Mg (0001) deposited on KMgF3 (110); r²SCAN+rVV10 (remark: this method failed a lab check: a work of adhesion's change between two substrates); interface separation energy: 0.61 J/m2; adhesion work (no more than twice the surface energy of the metal): 0.61 J/m2; contact angle: 95 degrees
P21/m TaS3(10-1) on C2/c PrNbO4(22-1); r²SCAN+rVV10 with HSE06 band edges (remark: this method failed a lab check: a barrier's change between two metals on one substrate; 4f levels left out); n-type SBH: 2.35 eV; p-type SBH: 2.89 eV
Ni (111) deposited on Si2N2O (110); r²SCAN+rVV10 (remark: this method failed its lab check); interface separation energy: 2.07 J/m2; adhesion work (no more than twice the surface energy of the metal): 2.07 J/m2; contact angle: 99 degrees
ZrO2 (101) [P4_2/nmc]/WN (0001) [P-6m2]; r²SCAN+rVV10 (remark: this method missed its lab check); out-of-plane optical permittivity ε∞,⊥ of the film: 5.12
BaMoO3 (100) [Pm-3m]/SiC (110) [F-43m]; r²SCAN+rVV10 (remark: this method failed a lab check: work of separation); work of separation per unit area: 2.21 J/m2
α-FeSi2 on InP(001); r2SCAN; specific interfacial energy: 1.74 J/m2
ZnGeN2 (010) [Pna2_1] with a ZnSiAs2 (100) [I-42d] overlayer; r²SCAN+rVV10 with HSE06 band edges; valence band step from ZnGeN2 to ZnSiAs2: 2.00 eV; conduction band step from ZnGeN2 to ZnSiAs2: 0.43 eV
amorphous Ge0.6B0.4O1.8/GaN heterojunction; r²SCAN with hybrid band edges (remark: a learned potential made the glass); valence band step from Ge0.6B0.4O1.8 to GaN: 2.983 eV
HfO2 (001) [P4_2/nmc]/InF3 (10-14) [R-3c]; r²SCAN+rVV10; work of separation per unit area: 2.10 J/m2; minimum interfacial distance: 2.08 Å; interface dipole (ID): -1.39 eV
F-43m CdS(110) on F-43m BeTe(110); r²SCAN+rVV10; work of separation per unit interface area: 1.35 J/m2; minimum distance across the interface: 2.07 Å; interfacial dipole step Δ_dip: -0.13 eV
I4/mmm Ba2SnO4(001) on Pnma PbCl2(100); r²SCAN+rVV10; work of separation per unit area: 0.23 J/m2; minimum interfacial distance: 3.17 Å; interface dipole (ID): -0.33 eV
Mg in place of Ga at the interface of Pt(001) on GaN(0001), 0.71×10¹⁴ per cm²; r2SCAN (remark: the reference site may not be converged; an idealized interface; this method failed its lab check on Si and Ge); E(solute at interface) − E(solute in bulk GaN): -0.47 eV
MoPt2Si3 on Si(111); r²SCAN with HSE06 band edges (remark: this method failed its lab check); n-type SBH: 0.71 eV; p-type SBH: 0.41 eV
ZrS3 (001) [P2_1/m] with a Ca2Si (011) [Pnma] overlayer; r²SCAN+rVV10 with HSE06 band edges; valence band step from ZrS3 to Ca2Si: 1.52 eV; conduction band step from ZrS3 to Ca2Si: 0.24 eV
P21/c GeS2(001) on P-3m1 CaMg2As2(10-11); r²SCAN+rVV10; work of separation per unit area: 0.28 J/m2; minimum interfacial distance: 2.63 Å; interface dipole (ID): 0.07 eV
CdSe (10-10) [P6_3mc]/Ge2Sb2Te5 (0001) [P-3m1]; r²SCAN+rVV10; work of separation per unit area: 0.32 J/m2; minimum interfacial distance: 3.20 Å; interface dipole (ID): 0.63 eV
crystalline Ta3MoN4 on top of amorphous HfO2; r2SCAN (remark: a learned potential made the glass; this method failed its lab check); effective gate work function φm,eff: 4.518 eV
Na (110) deposited on baddeleyite-structured HfO2 (111); r²SCAN+rVV10 (remark: this method failed a lab check: a work of adhesion's change between two substrates); interface separation energy: 0.64 J/m2; adhesion work (no more than twice the surface energy of the metal): 0.53 J/m2; contact angle: 0 degrees
R-3m SrSn2As2(0001) on P63/mmc YSF(0001); r²SCAN+rVV10; minimum interfacial distance: 2.98 Å; interface dipole (ID): -0.50 eV
HfSe2 (0001) [P-3m1] with an AlP (111)A [F-43m] overlayer; r²SCAN+rVV10 with HSE06 band edges; valence band step from HfSe2 to AlP: 0.26 eV; conduction band step from HfSe2 to AlP: 1.53 eV
ZrO2 (210) [Pca2_1]/Mo2N (101) [I4_1/amd], which rearranged; r²SCAN+rVV10 (remark: this method missed its lab check); bulk-crystal DC dielectric constant of the film material in the thickness direction: 22.7; high-frequency relative permittivity ε∞ of the film's bulk crystal along the interface normal: 5.02
CoPt3 contact to ZnO (000-1); r2SCAN; specific interfacial energy: 1.67 J/m2
Al (111) deposited on La2O3 (0001); r²SCAN+rVV10 (remark: this method failed its lab check); interface separation energy: 1.04 J/m2; adhesion work (no more than twice the surface energy of the metal): 1.04 J/m2; contact angle: 89 degrees
YS contact to β-Ga2O3 (001); r²SCAN with HSE06 band edges (remark: this method failed its lab check); n-type SBH: -0.21 eV; p-type SBH: 4.40 eV